- Ca2HfZrP4 (P2/m): PBEsol mean distance from the Ca site to its 6 nearest neighbours 2.831 Å
- Ca3VO4 (P2/c): HSE06 mean distance from the Ca site to its 6 nearest neighbours 2.357 Å
- CsCaInBr2Cl4 (C2): r²SCAN mean distance from the Ca site to its 6 nearest neighbours 2.790 Å
- CaY2F8 (C2/m): HSE06 mean distance from the Ca site to its 6 nearest neighbours 2.273 Å